bilayer of SnSSe (Se-Sn-S from the bottom) on ZrS2 in AbC BaC stacking, site order bottom to top, uppercase = anion, coherently strained layers | rev-vdW-DF2 (remark: not checked against measurements) | electrostatic potential step (vacuum above minus below) -306.7 mV | interlayer shear mode of rigid layers 12.8 cm-1 | interlayer breathing mode of rigid layers 34.0 cm-1
bilayer of GaSe-type Ga2SSe (Se-Ga-Ga-S from the bottom) on GaS in AbbA CbbC stacking, site order bottom to top, uppercase = anion, coherently strained layers | rev-vdW-DF2 (remark: not checked against measurements) | electrostatic potential step (vacuum above minus below) -234.5 mV | interlayer shear mode of rigid layers 14.8 cm-1 | interlayer breathing mode of rigid layers 27.2 cm-1